According to r2SCAN+rVV10 shifted to the HSE06 gap, FrNa₂TaSe₄ (I4̄2m) has a refractive index at long wavelengths of 2.14, an electronic permittivity of 4.57, a refractive index at 589 nm of 2.29, a birefringence at long wavelengths of 0.005, a birefringence at 589 nm of 0.001 and a Abbe number of 8.7.
At the r2SCAN+U shifted to the HSE06 gap level, K₂WF₆ (P4₂/mnm) shows a refractive index at long wavelengths of 1.45, an electronic permittivity of 2.10, a refractive index at 589 nm of 1.46, a birefringence at long wavelengths of 0.008, a birefringence at 589 nm of 0.009 and an onset of direct absorption at 1 per μm of 6.35 eV.
According to r2SCAN+rVV10 shifted to the HSE06 gap, C14H14Cl2CuN2 (P-1) has a refractive index at long wavelengths of 1.89, an electronic permittivity of 3.56, a refractive index at 589 nm of 2.01, a birefringence at long wavelengths of 0.544, a birefringence at 589 nm of 0.727 and an onset of direct absorption at 1 per μm of 2.45 eV.
At the r2SCAN+rVV10 shifted to the HSE06 gap level, Cs₄Sr₃Br₁₀ (I4/mmm) shows a refractive index at long wavelengths of 1.66, an electronic permittivity of 2.77, a refractive index at 589 nm of 1.69, a birefringence at long wavelengths of 0.005, a birefringence at 589 nm of 0.005 and a Abbe number of 36.